{"compound": "Hf4NbC2N3", "space_group": "Cm", "system": "(010) surface, 4.5 Å film", "method": "DFT-HSE06", "work function [eV]": 2.47}
{"compound": "tetragonal Y2Pt2Sn(1 0 0) slab", "space_group": "P4/mbm", "system": "slab thickness = 3.8 Å", "method": "DFT (LDA)", "work function [eV]": 3.64}